Within DFT (LDA), neutral Ag on the Ca site (AgCa) in Ca2LaAgF8 (space group I4/mmm, tetragonal) (supercell size: 24 atoms, reference: pure elements) (remark: doubtful: it includes the strain energy of another functional's geometry) is found to have a formation energy of 9.14 eV. Ir2Co4Pt(100) (space group Imm2, orthorhombic) (thickness t = 3.9 Å) was studied in DFT (r2SCAN), where its total magnetic moment per atom equals 1.49 μB/atom. Within r2SCAN+D3(BJ)-ATM, MgIn2Po4 (space group I-42m, tetragonal) (remark: doubtful: it includes the strain energy of another functional's geometry) is found to have a heat of formation of -0.42 eV per atom. HfFePtAl(110) (space group F-43m, cubic) (thickness t = 4.4 Å) was studied in PBEsol+DMFT, where its largest screened d-shell local moment in the paramagnetic phase equals 1.176 μB, its maximum short-time (τ = 0) d-shell moment equals 2.077 μB and its mass enhancement m*/m equals 2.171. Within MGGAC, Mn2Al3Si2 (space group Cm, monoclinic) is found to have a density of electronic states g(E) within roughly 0.4 eV on either side of the Fermi level of 0.436 states/eV per atom, a DOS spin polarization near E_F of -2.84 % and a largest single-site spin moment (m_max) of 0.044 μB. Neutral Rh on the Hf site (RhHf) in HfTiMnRh (space group P4mm, tetragonal) (32-site supercell) was studied in DFT (r2SCAN), where its density of electronic states g(E) within roughly 0.4 eV on either side of the Fermi level equals 0.537 states/eV per atom. The (100) surface of lithium zinc phosphate (LiZnPO4) (space group I-4, tetragonal) (thickness t = 11.8 Å) was studied in DFT (PBEsol), where its E_vac − E_VBM equals 7.73 eV. ordered ZnS0.5Se0.5 (space group Pmc21, orthorhombic) was studied in WC, where its volume equals 20.7 Å³ per atom. Pb incorporated on the Al sublattice (PbAl) in YAP (yttrium orthoaluminate) (1 in every 8 substituted) was studied in DFT (PBEsol), where its net spin magnetic moment per cell equals 1 μB and its largest single-site spin moment (m_max) equals 0.206 μB. Na incorporated on the Si sublattice (NaSi) in Mn5Si3-type Y5Si3 (16.7% Na doping) was studied in DFT (r2SCAN), where its density of electronic states g(E) within roughly 0.4 eV on either side of the Fermi level equals 0.745 states/eV per atom. As incorporated on the Se sublattice (AsSe) (site 3 of 7) in Mg2Cd4HgSe7 (space group R3m, rhombohedral) (1 in every 28 substituted) was studied in DFT (r2SCAN), where its unit-cell parameter a equals 4.297 Å, its c lattice constant equals 73.97 Å, its average of the 4 shortest interatomic distances from the doping site equals 2.574 Å and its per-atom volume change ΔV/V_0 equals -0.223 %. Within hybrid DFT (HSE06), the (100) surface of ScAl2Si (space group I-4m2) (7.7 Å film) (remark: doubtful: it includes the strain energy of another functional's geometry) is found to have a specific surface energy of 1.31 J/m^2. CsRbBrI (space group P4/mmm, tetragonal) was studied in DFT (LDA), where its calculated widest band gap in the vicinity of the Fermi level equals 3.565 eV and its calculated energy gap between occupied and unoccupied states equals 3.565 eV. Within WC, Hf3AlCN (space group P-3m1, trigonal) (remark: doubtful: the average over energy may be far from the value at the Fermi level itself, and can even change the other way) is found to have a density of electronic states g(E) within roughly 0.4 eV on either side of the Fermi level of 0.349 states/eV per atom. A neutral Mn vacancy in MnF2 (space group Pbcn) (24-atom cell) was studied in r2SCAN+rVV10, where its net spin magnetic moment per cell equals 3 μB and its largest single-site spin moment (m_max) equals 4.388 μB. Within OFR2, Mg incorporated on the Na sublattice (MgNa) in NaAgF6 (space group R-3, rhombohedral) (1 in every 4 substituted) is found to have a substitution energy of -3.53 eV. Within BLYP, NaMg2AlS4 (space group I-42m) (remark: doubtful: it includes the strain energy of another functional's geometry) is found to have a heat of formation of -1.50 eV per atom. CaY2Pd (space group P4/mmm, tetragonal) was studied in hybrid DFT (HSE06), where its density of electronic states g(E) within roughly 0.4 eV on either side of the Fermi level equals 0.738 states/eV per atom. Pd incorporated on the Ni sublattice (Pd_Ni) in Ni2VPO7 (space group Cm, monoclinic) (1 in every 6 substituted) was studied in r2SCAN+rVV10 (remark: doubtful: it includes the strain energy of another functional's geometry), where its substitution energy equals 2.36 eV. Within DFT (r2SCAN), MgZrZn2(110) (space group Fm-3m, cubic) (thickness t = 6.9 Å) is found to have a mean nearest-neighbour (NN) spacing of 2.798 Å, a film thickness (nucleus to nucleus) of 4.995 Å and a shortest interatomic contact of 2.741 Å. In incorporated on the Zn sublattice (InZn) in FrZnAs (space group P-6m2, hexagonal) (1 in every 12 substituted) was studied in hybrid DFT (HSE06), where its calculated widest band gap in the vicinity of the Fermi level equals 0.599 eV and its calculated energy gap between occupied and unoccupied states equals 0.000 eV. A neutral S vacancy (VS) (site 4 of 4) in W3MoS4Se2Te2 (space group P3m1, trigonal) (36-site supercell) was studied in rVV10, where its calculated energy gap between occupied and unoccupied states equals 0.000 eV. Hf2CuGe (space group P21/m, monoclinic) was studied in LDA (VWN), where its density of electronic states g(E) within roughly 0.2 eV on either side of the Fermi level equals 0.801 states/eV per atom. Within hybrid DFT (HSE06), Cl incorporated on the S sublattice (ClS) in Na2HSI (space group P21/m, monoclinic) (1 in every 8 substituted) is found to have a unit-cell parameter a of 7.227 Å, a b lattice parameter of 4.519 Å, a c lattice constant of 7.833 Å, an average distance from the dopant site to its nearest neighbor of 2.818 Å and a per-atom volume change ΔV/V_0 of 0.032 %. Pb incorporated on the In sublattice (PbIn) (10-fold site) in Sr3In11 (space group C2/m, monoclinic) (1 in every 22 substituted) was studied in DFT (PBEsol), where its unit-cell parameter a equals 12.26 Å, its b lattice parameter equals 14.33 Å, its c lattice constant equals 4.837 Å, its average of the 10 shortest interatomic distances from the doping site equals 3.302 Å and its per-atom volume change ΔV/V_0 equals 1.101 %. CoPd2PtSe6 (space group R-3, rhombohedral) was studied in DFT (r2SCAN), where its density of electronic states g(E) within roughly 0.4 eV on either side of the Fermi level equals 0.520 states/eV per atom, its Hill shear modulus equals 27.90 GPa, its VRH Young's modulus equals 74.19 GPa, its elastic stiffness constant C11 equals 135.9 GPa, its elastic stiffness constant C12 equals 62.82 GPa and its elastic stiffness constant C13 equals 52.58 GPa. The (001) surface of bismuth fluoride (BiF3) (space group Cmcm, orthorhombic) (thickness t = 10.9 Å) was studied in HISS+SOC, where its calculated smallest direct gap equals 6.140 eV. Br substituting for Te (site 3 of 3) in TiPt2Se3Te3 (space group P3m1) (1 in 12) was studied in DFT (LDA), where its density of electronic states g(E) within roughly 0.4 eV on either side of the Fermi level equals 0.534 states/eV per atom, its DOS spin polarization near E_F equals 12.73 %, its net spin magnetic moment per cell equals 1.062 μB and its largest single-site spin moment (m_max) equals 0.245 μB. The (001) surface of Ca4IrCu (space group C2/c) (5.3 Å film) was studied in vdW-DF3-opt1, where its work function Φ equals 2.68 eV. A neutral Mg vacancy (VMg) (site 2 of 3) in Mg3CdZn2S6 (space group Cm, monoclinic) (36-site supercell) was studied in r2SCAN+D3(BJ)-ATM, where its net spin magnetic moment per cell equals 2 μB and its largest single-site spin moment (m_max) equals 0.289 μB. Within WC, the (110) surface of Pd4AuSn (space group C2/m) (14.2 Å film) (remark: doubtful: it includes the strain energy of another functional's geometry) is found to have a specific surface energy of 1.63 J/m^2. Within MVS, Sn incorporated on the Sb sublattice (SnSb) in SrCaSb (space group I4/mmm, tetragonal) (1 in every 10 substituted) is found to have a net spin magnetic moment per cell of 1.002 μB and a largest single-site spin moment (m_max) of 0.017 μB.